Calculated properties

optB88-vdW//r2SCAN+rVV10 predicts that the reaction thiophene → C4H3S* + H* (by C-H scission, with the H going to the surface's N) on TiN(100) (clean surface) (in-plane cell area 1.16 nm²) (remark: not checked against measurements; its electronic state is in doubt) has an adsorbed-product state energy with respect to the isolated reactants of 0.20 eV.